{"compound": "Ca₂BeP₂", "space_group": "Ibam", "method": "r²SCAN+rVV10", "formation energy [eV/atom]": -1.16}
{"compound": "silver copper sulfide", "space_group": "P6₃/mmc", "method": "r²SCAN", "formation energy [eV/atom]": -0.12}
{"compound": "(N2S3)(AsF6)2", "space_group": "P1", "method": "r²SCAN+D4", "formation energy [eV/atom]": -1.60}
{"compound": "BaPa2TiN5", "space_group": "Immm", "method": "r²SCAN", "formation energy [eV/atom]": -1.75}
{"compound": "Ba₄N₂Te", "space_group": "P2/m", "method": "r²SCAN", "formation energy [eV/atom]": -0.97}
{"compound": "sodium antimony disulfide", "space_group": "Pm", "method": "r²SCAN+rVV10", "formation energy [eV/atom]": -0.78}
{"compound": "OH₂Cl₂", "space_group": "Cm", "method": "rev-vdW-DF2", "formation energy [eV/atom]": -0.65}
{"compound": "MnP-type PdSn", "method": "GGA-PBEsol", "formation energy [eV/atom]": -0.56}
{"compound": "Li₄VO₄F", "space_group": "Cc", "method": "GGA-PBE", "formation energy [eV/atom]": -2.50}
{"compound": "sulfur dichloride", "space_group": "P2₁", "method": "r²SCAN+D4", "formation energy [eV/atom]": -0.23}
{"compound": "Na₃(CO₃)F", "space_group": "R3̄c", "method": "r²SCAN", "formation energy [eV/atom]": -2.14}
{"compound": "MnNbWO₆", "space_group": "P4₂nm", "method": "GGA-PBE", "formation energy [eV/atom]": -2.13}
{"compound": "NaInTe2", "space_group": "I4/mcm", "method": "HSEsol", "formation energy [eV/atom]": -0.70}
{"compound": "WMnFe", "space_group": "Imma", "method": "r²SCAN", "formation energy [eV/atom]": 0.14}
{"compound": "FeCo₃P₄", "space_group": "Pmc2₁", "method": "r²SCAN", "formation energy [eV/atom]": -0.50}
{"compound": "PdPtF₆", "space_group": "P3̄1c", "method": "GGA-PBE", "formation energy [eV/atom]": -1.28}